Computed values

| formula | symmetry | system | theory | remark | result |
|---|---|---|---|---|---|
| hydroxyl-covered monoclinic HfO2(-111) with OH densities of 2.3 nm⁻² (terminal) and 2.3 nm⁻² (bridging) | - | C atom (in C6H17HfN3; bonded to 3 H and N; one of 5 alike) of the adsorbed product of the step O-Hf(NMe2)3* + O → O-Hf(NMe2)2(NMeCH2)* + OH (earlier: Hf(NMe2)4 binds at O-H and loses NMe2 as HNMe2), at a coverage of 0.76/nm² | HSE06 ΔSCF on r²SCAN+rVV10 geometries | not checked against measurements; the product may have lower forms | C 1s binding-energy shift relative to gas-phase Hf(NMe2)4 (C bonded to 3 H and N), averaged over 8 atoms of this kind -0.25 eV |
| rutile titanium dioxide | - | Ru_{Ti} defect, charge +3, spin 1/2, about Cs symmetry, nucleus: O with 1 Ru at 1.84 Å and 2 Ti at 2.11 to 2.14 Å, 1.84 Å from the atom with the most spin, mean of 4 alike | DD-PBE0 on HSE06 geometries | - | ¹⁷O A_iso -1.60 MHz; ¹⁷O dipolar hyperfine coupling T (A∥ = a_iso + 2T) -15.8 MHz; CQ(¹⁷O) -3.64 MHz; N↑ − N↓ in the atom's Voronoi cell 0.067 electrons |
| gas-phase ligand-exchange reaction SiHCl2CH3 + Al(CH3)3 → SiHCl(CH3)2 + Al(CH3)2Cl | - | - | PBE0-D3(BJ)//ωB97X-D3(BJ) | not checked against measurements | ΔH‡ (298 K, singlet path, vs. separated reactants) 57.1 kJ mol⁻¹ |
| wurtzite GaN | P63mc | Be on Ga's site next to a vacancy of N, charge +1, spin 1/2, about C3v symmetry, nucleus: Ga with 4 N at 1.94 to 1.95 Å, 3.22 Å from the atom with the most spin | PBEsol on HSE06 geometries | this charge is never the stable one; rough, as it's sensitive to the k-mesh; the isotropic part lacks core polarization | A_iso(⁶⁹Ga) 23.7 MHz; dipolar hyperfine coupling T(⁶⁹Ga) (A∥ = A_iso + 2T) 1.10 MHz |
| amorphous gallium zinc oxide with an atomic Ga:Zn ratio of 5:1 | - | Ga atom (bonded to 4 O; 3.50 Å from the defect) at an O vacancy holding one H (charge +1; as H on metal; the missing O was bonded to 3 Ga; nearest metals Ga at 1.9 Å, Ga at 2.0 Å, Ga at 2.1 Å, Ga at 3.0 Å and Ga at 3.5 Å) | LAK on r²SCAN geometries | such values missed their lab check; a learned potential made the glass | ⁷¹Ga quadrupolar coupling constant C_Q -18.0 MHz |
| bare (11-20) face of 4H-SiC | - | surface C atom (bonded to 3 Si, and to C of the adsorbate; level with the adsorbate-free surface's top heavy atom) beside reacted InMe3 (split into CH3In (on C and Si), CH3 (on Si) and CH3 (on C)), at a coverage of 0.93/nm² | HSE06 ΔSCF on r²SCAN+rVV10 geometries | its lab check passed, but had no case like this; other products may be lower | C 1s BE (vs. E_vac of the adsorbate-free surface, one-point calibration to experiment) 288.23 eV; C 1s core-level shift with respect to the substrate line 0.33 eV |
| amorphous indium zinc oxide with an atomic In:Zn ratio of 2:1 | - | O atom (bonded to 2 In and 1 Zn; 3.42 Å from the defect) at interstitial H (charge -1; as a hydroxyl; nearest metals Zn at 2.2 Å, In at 2.3 Å, In at 2.4 Å, In at 2.6 Å and Zn at 2.7 Å) | r2SCAN | such values missed their lab check; a learned potential made the glass; it may ionize in a larger cell; metals trap two of the electrons, and in HSE06 such forms are almost never as stable as charge +1; includes a lasting rearrangement of the glass | ¹⁷O QCC (C_Q) 4.34 MHz; EFG tensor asymmetry 0.47 |
| titanium diboride | P6/mmm, no. 191 | Pt interstitial migration | r2SCAN | - | platinum Bader net charge in the minimum-energy state -1.65 e; magnetic moment of Pt in the lowest-energy state 0 μB; defect-induced volume change upon relaxation, lowest-energy state 26.7 Å³; minimum Pt-B distance in the ground state 1.98 Å; minimum Pt-Ti distance in the ground state 2.49 Å |